Computed values

Task: estimate the r2SCAN meta-GGA result for TaW3(001) (Cmcm) (TaW3-terminated, with TaW3 beneath).
Answer: surface energy per unit area 3.37 J/m^2

Q: What does r²SCAN with HSE06 band edges give for O on P's site in Al2AsP (P-4m2)?
A: The number of unpaired electrons per defect of charge +1 is 0.00, the number of unpaired electrons per defect of charge 0 is 1 and the number of unpaired electrons per defect of charge -1 is 0.00.

Q: What does r²SCAN with HSE06 band edges give for S on O's site in B-type Sc2O3 (C2/m) (site 2a at 0 0 0) (remark: further charges may be stable)?
A: The zero-phonon line (ZPL) for electron capture at q = +2 is 3.63 eV, the E_rel (e⁻ capture at q = +2) is 2.87 eV, the average phonon energy ⟨ħω⟩ for electron trapping at a defect of charge +2 is 39 meV, the lower bound to the Huang-Rhys S factor for electron capture at a centre in charge state +2 is 72.8 and the classical barrier for nonradiative electron capture in the +2 charge state is 0.05 eV.

Task: estimate the HSE06 hybrid DFT result for S incorporated on the Cl sublattice in Tb2SiCl2 (P-3m1) (remark: 4f levels left out).
Answer: ε(0/-) − E_v 0.03 eV and E_c − ε(0/-) 0.16 eV

Task: estimate the r²SCAN+rVV10 result for Sc6Bi5Te(010) (C2/m) (Sc2Bi2-terminated, with Sc2BiTe beneath).
Answer: mean in-plane tensile surface stress 1.4 N/m

Q: What does r²SCAN+U give for FeSnF4(101) (P-1) (terminated by half a layer of Fe, with F beneath)?
A: The magnetic moment within the atomic spheres of the uppermost Fe atoms is 3.40 μ_B.

Task: estimate the r²SCAN with HSE06 band edges result for the F vacancy in La3Mo4O16F (P-1) (remark: further charges may be stable).
Answer: number of unpaired electrons per defect of charge +1 0.00 and number of unpaired electrons per defect of charge 0 1

Q: What does HSE06 hybrid DFT give for LaCuW2O8(010) (P-1) (O-terminated, with O beneath, from the bulk band edges)?
A: The electron affinity (EA) is 3.65 eV.

Task: estimate the r2SCAN meta-GGA result for the (211) surface of Th2Ag (I4/mcm) (ending in Ag over Th).
Answer: surface energy per unit area 1.13 J/m^2

Task: estimate the r2SCAN meta-GGA result for PdP2(110) (C2/c) (terminated by half a layer of Pd, with P beneath, from the bulk band edges).
Answer: electron affinity (EA) 4.34 eV

Q: What does r2SCAN meta-GGA give for a (011)-oriented surface of chekhovichite (Bi2Te2O5(TeO3)2) (O-terminated, with BiTeO, O and TeO beneath)?
A: The unoccupied surface-state position below the conduction band edge is 0.35 eV and the mean in-plane tensile surface stress is 0.4 N/m.

Q: What does r2SCAN meta-GGA give for CaAgF3(100) (Pnma) (terminated by 2 F, with AgF beneath)?
A: The vertical relaxation of surface fluorine (negative towards the centre of the slab) is -0.52 angstrom.

Task: estimate the DD-RSH-CAM result for antisite Cd on the Te sublattice in ordered Mg0.2Cd0.8Te (R3m) (Wyckoff site 3a, x = 0, y = 0, z = 0.75) (remark: further charges may be stable).
Answer: ε(2+/0) − E_v 1.31 eV, E_c − ε(2+/0) 0.92 eV, ε(0/-) − E_v 2.03 eV and E_c − ε(0/-) 0.21 eV

Task: estimate the r2SCAN meta-GGA result for the (101) surface of Hf3Pd4P3 (Pnma) (ending in Pd over P, Pd, Hf, HfP, HfPd (out of HfPd2) and P).
Answer: work function φ 4.10 eV

Task: estimate the r²SCAN+rVV10 result for CrMo2Te6 (C2/m).
Answer: layer exfoliation energy 22.2 meV/Å^2, E_exf per atom 87 meV per atom, exfoliation energy without layer relaxation 28.5 meV/Å^2, monolayer DOS at E_F 0.24 per eV per atom and Φ_monolayer 4.96 eV

Q: What does r²SCAN with HSE06 band edges give for F incorporated on the O sublattice in SrBiO3 (C2/c) (Wyckoff position 8f (0.08, 0.23, 0.06), chemical potentials set by the host's decomposition products) (remark: further charges may be stable)?
A: The formation energy for E_F in the middle of the band gap is 0.83 eV.

Q: What does r²SCAN+rVV10 with HSE06 band edges give for N incorporated on the Te sublattice in Cu3TaTe4 (P-43m) (in the growth limit that most favours this defect)?
A: The formation energy for E_F in the middle of the band gap is 2.09 eV.

Q: What does DD-RSH-CAM give for C incorporated on the As sublattice in CdIn2GeAs4 (I-42m)?
A: The ε(0/-) − E_v is 0.02 eV and the E_c − ε(0/-) is 0.52 eV.

Q: What does r2SCAN meta-GGA give for the (101) surface of Fe2Rh4ZnGa (P4/mmm) (ending in half a plane of ZnGa over 2 Rh)?
A: The vertical relaxation of surface zinc (negative towards the centre of the slab) is -0.12 angstrom and the vertical relaxation of surface gallium (negative towards the centre of the slab) is -0.18 angstrom.

Task: estimate the r²SCAN+rVV10 result for Ba7Al4Sb9(110) (Pmmn) (Ba-terminated, with Sb beneath).
Answer: work function φ 2.76 eV

Task: estimate the r2SCAN meta-GGA result for La3GaOS5(101) (Pnma) (LaGaS2-terminated, with S beneath).
Answer: surface energy per unit area 0.98 J/m^2

Q: What does HSE06 hybrid DFT give for Rb2Se3(010) (Cmc2_1) (Rb-terminated, with Rb and 2 Se beneath, from the bulk band edges)?
A: The VBM depth below vacuum is 3.69 eV.

Q: What does r2SCAN meta-GGA give for ScPd2Zn3(0001) (P6/mmm) (ScPd2-terminated, with 3 Zn beneath)?
A: The work function φ is 4.30 eV.

Task: estimate the r2SCAN meta-GGA result for AgVTeO5(001) (P2_1/c) (terminated by 2 O, with V beneath, from the bulk band edges).
Answer: electron affinity (EA) 4.14 eV